First-principles data

According to scalar-relativistic Hartree-Fock, the Ar + W system (two neutral atoms in free space) (lowest-lying state found, measured from the free-atom dissociation limit) (remark: not checked against measurements; lacks spin-orbit coupling, which matters here) has an interaction potential at an internuclear distance of 1 Å of 149.6 eV, an interaction potential at an internuclear distance of 1.1 Å of 99.91 eV, an interaction potential at an internuclear distance of 1.2 Å of 67.64 eV, an interaction potential at an internuclear distance of 1.3 Å of 46.44 eV, an interaction potential at an internuclear distance of 1.4 Å of 32.28 eV and an interaction potential at an internuclear distance of 1.5 Å of 22.59 eV.
At the r2SCAN+rVV10 level, the removal of one surface atom as AlF3(g) on AlN(10-10), with one NH2 on each top Al and one H on each top N, after adsorbing 4.3 HF per nm² (0.93 nm² surface cell) (remark: not checked against measurements; an upper bound) shows a lowest removal energy found among the sites, with any ligands supplied by the surface of 8.58 eV.
At the r2SCAN+rVV10//rev-vdW-DF2 level, an adlayer of SiCl on the Si termination of MnP-type RhSi(011) in the b < a < c setting (surface cell area 1.58 nm²) (remark: not checked against measurements) shows an E$_f$/adsorbate (mean) at 12.6 per nm², gas references SiH$_4$, HCl and H$_2$ of -0.79 eV.
According to r2SCAN+rVV10, the reaction HfCl4 → HfCl3* + Cl* (dissociative adsorption) on clean (111) surface of Ir (1.02 nm² surface cell) (remark: the saddle may be that of another motion) has a net charge of the reacting Ir atom from Bader analysis of the transition state of 0.05 e, a net charge of the reacting Hf atom from Bader analysis of the transition state of 2.18 e and a net charge of the reacting Cl atom from Bader analysis of the transition state of -0.39 e.
At the hybrid DFT (HSE06) level, an O vacancy in amorphous Ga-Zn oxide (Ga:Zn = 2:1) (168-atom sample no. 8, Fermi level at the conduction band minimum, against ½O2) (remark: a learned potential made the glass; not checked against measurements; corrected for the glass's own relaxation) shows a formation plus migration energy for long-range diffusion, from the lowest-energy site, charge state +2 of 5.06 eV.
At the DFT (r2SCAN) level, an extra In atom in OSG (SiCOH) with a methyl group on every Si (averaged over the lowest-energy site in each cell) (remark: not checked against measurements; the glass is a bond-switching model) shows an ε(+1/0) − E$_v$ of 3.98 eV.
According to scalar-relativistic CCSD(T), the Fe + Ag system (two neutral atoms in free space) (lowest-lying state found, measured from the free-atom dissociation limit) (remark: not checked against measurements; less sure, as one determinant describes the pair poorly) has an interaction potential at an internuclear distance of 1.4 Å of 23.33 eV, an interaction potential at an internuclear distance of 2 Å of 0.754 eV and an interaction potential at an internuclear distance of 2.2 Å of -0.326 eV.
At the LAK on r2SCAN+rVV10 geometries level, 2H-WS$_2$ (space group P63/mmc) with Cl replacing 1.56% of the S atoms (5.7×10²⁰ cm⁻³) (layered bulk, periodic dopants (q = 0), undoped r2SCAN+rVV10 cell, w/o SOC) (remark: not checked against measurements; its carriers are neither clearly free nor bound; the conduction band edge is ill-defined) shows a shift on doping of the fourth-lowest level into which the conduction band edge splits (majority spin) of 0.105 eV and a spectral weight of the fourth-lowest level into which the conduction band edge splits (majority spin) of 13 %.
At the DFT (r2SCAN) level, Mo at the In position in ordered In$_{0.125}$Al$_{0.875}$N [Cm] (chemically ordered alloy) (remark: the spin is unsure) shows a m$_{loc}$(Mo), q = +1, PAW-sphere projection of 1.60 Bohr magnetons, a m$_{loc}$(Mo), q = 0, PAW-sphere projection of 2.05 Bohr magnetons and a m$_{loc}$(Mo), q = -1, PAW-sphere projection of 2.58 Bohr magnetons.
At the PBEsol on r2SCAN+rVV10 geometries level, a free-standing HfO$_2$ slab (parent phase: tetragonal P42/nmc, orientation: (001), cation layers: 6) (hkl in the 3.6 × 3.6 × 5.2 Å cell setting, 2 HF/25 Å² adsorbed on each face) (remark: not checked against measurements; it may have no barrier to the lower form; sensitive to the arrangement of H; only metastable) shows an abs. face-to-face vacuum-level offset of 0.01 eV.
According to r2SCAN on r2SCAN+rVV10 geometries, a surface Si atom (bonded to 4 Ni and Si, and to Al of the adsorbate; 0.2 Å above the adsorbate-free surface's top heavy atom) beside intact adsorbed AlCl3 on bare (010) surface of NiSi (space group Pnma, b < a and b < c) (surface coverage 0.89 nm⁻²) (remark: the thin slab distorts; the surface is metastable, as it has a lower form) has a Bader charge on Si in the ground state of -0.30 e and an atoms-in-molecules (AIM) charge on Si with the core vacancy present and its charge counted of -0.94 e.
According to DD-r2SCAN, interstitial C adjacent to an interstitial O atom in 4H-silicon carbide (ground-state structure at each charge state q) (remark: not checked against measurements) has a minimum principal component of the elastic dipole tensor for q = 0 (positive = expansive) of 10.1 eV, a second-largest principal component of the elastic dipole tensor for charge state 0 (positive if the defect expands the lattice) of 17.0 eV and a largest eigenvalue of the defect force-dipole tensor at charge 0 (positive when the defect expands the lattice) of 51.3 eV.
According to binary-encounter-Bethe (BEB) theory on Hartree-Fock orbitals with an ωB97M-V threshold, gaseous HfCl(OMe)3 (name: chlorotrimethoxohafnium) (remark: not checked against measurements; Hartree-Fock's electronic state may differ from DFT's) has a σ$_{ion}$ (total, electron impact, 12 eV) of 0.444 Å², a σ$_{ion}$ (total, electron impact, 15 eV) of 2.26 Å², a σ$_{ion}$ (total, electron impact, 20 eV) of 6.12 Å², a σ$_{ion}$ (total, electron impact, 30 eV) of 12.3 Å², a σ$_{ion}$ (total, electron impact, 50 eV) of 17.9 Å² and a σ$_{ion}$ (total, electron impact, 70 eV) of 19.5 Å².
At the HISS + transition-state theory with r2SCAN prefactors level, interstitial H in amorphous In-Ga-Zn oxide (In:Ga:Zn = 2:2:1) (168-atom sample no. 4) (remark: a learned potential made the glass; the activation energy is too high, to judge by measurements) shows an E$_a$ of defect diffusion in charge state +1, 100–400 °C of 1.41 eV and a log10 of the pre-exponential factor of the diffusion coefficient in cm²/s, q = +1, from 100 to 400 °C of -1.3.
According to ωB97M-V//ωB97X-D3(BJ), the gas-phase dissociation BMeBr2⁺ → BMeBr + Br⁺ (remark: not checked against measurements) has a reaction energy for dissociation at 0 K of 6.03 eV.
At the DD-RSH-CAM level, H at the N position in YAl$_3$N$_4$ [Cm] (ordered alloy, 2a site coordinated by 2 Al and 2 Y at an average distance of 1.99 Å) shows a full width at half maximum of the emission band at 300 K for hole capture at charge +1 of 0.66 eV.
At the B2GP-PLYP-D3(BJ)//ωB97X-D3(BJ) level, the gas-phase ion-pair formation e⁻ + Mo(EtCp)2H → Mo(EtCp)2⁺ + H⁻ + e⁻ (remark: not checked against measurements) shows a 0 K thermochemical threshold energy of 7.91 eV.
At the CCSD(T)//ωB97X-D3(BJ) level, the H⁻ + CH$_3$CCH$_2$⁺ ion-pair channel of gas-phase C$_3$H$_6$ under electron impact (parent molecule: propene) (remark: not checked against measurements) shows a 0 K thermochemical threshold energy of 11.41 eV.
According to LAK + Landauer transport, the Σ27 (115)[1-10] symmetric tilt grain boundary in bcc W (remark: the same calculation in r2SCAN missed its lab check) has a specific resistance (resistance × area) of 1.41 fΩ m², a mean probability of electron backscattering at the interface of 52.1 % and a ballistic Landauer conductance per unit area of 0.3682 ×10¹⁵ S/m².
According to r2SCAN+rVV10, zinc blende GaN doped with 50% Gd on the cation sites (zero external stress, random alloy modelled by one Ga$_{24}$Gd$_{24}$N$_{48}$ SQS) has an effective number of nearest neighbors of Ga of 4.0, a mean bond distance of Ga to its bonded neighbours of 1.989 Å, an effective number of nearest neighbors of Gd of 4.0, a mean bond distance of Gd to its bonded neighbours of 2.269 Å, an effective number of nearest neighbors of N of 3.5 and a mean bond distance of N to its bonded neighbours of 2.077 Å.
According to r2SCAN ΔSCF on r2SCAN+rVV10 geometries, an O atom (bonded to C, and to Al of the surface) of intact adsorbed tBuCOOH on OH-terminated amorphous Al$_2$O$_3$ (7.2 OH nm⁻²) (surface coverage 0.90 nm⁻²) (remark: one small patch, and a learned potential made the glass; the surface is metastable, as it has a lower form) has an O 1s binding energy (referenced to the vacuum level of the adsorbate-free surface, calibrated to one measured line) of 538.31 eV, an O 1s core-level shift with respect to the substrate line of 2.28 eV, an initial-state O 1s chemical shift referenced to the substrate signal of 1.85 eV and a final-state term of ΔE$_B$(O 1s) relative to the substrate peak of 0.43 eV.
According to RPBE on rescaled PBEsol geometries, the (5 3 -1) surface of Cu [Fm-3m] (unreconstructed, vicinal to (110)) (remark: not checked against measurements) has a work function of 4.17 eV.
According to r2SCAN + spin-orbit coupling + Boltzmann transport with a constant mean free path, MgIr2 [P63/mmc] (r2SCAN structure) (remark: not checked against measurements) has a transverse orbital magnetoresistance Δρ/ρ at Bλ = 100 T nm (averaged over three axes) of 0.72 %, a transverse orbital magnetoresistance Δρ/ρ at Bλ = 1000 T nm (averaged over three axes) of 28 %, a longitudinal orbital magnetoresistance Δρ/ρ at Bℓ = 100 T nm, averaged over three axes of 0.22 % and a longitudinal orbital magnetoresistance Δρ/ρ at Bℓ = 1000 T nm, averaged over three axes of 8.5 %.
According to ωB97M-V/C-PCM//B3LYP-D4, Si–O bond scission by the F⁻ ion in water for the SiH$_2$(OH)–OSiH$_3$ cluster model of hydrogen silsesquioxane (HSQ) (3 added explicit waters, c(etchant) = 1 mol/L, along the associative path) (remark: this method missed its lab check; the change with temperature is unreliable; rough, as its top isn't a saddle) has a log10 of the reaction rate per bond in 1/s from the Eyring equation at 80 °C with 1 M etchant of 2.8.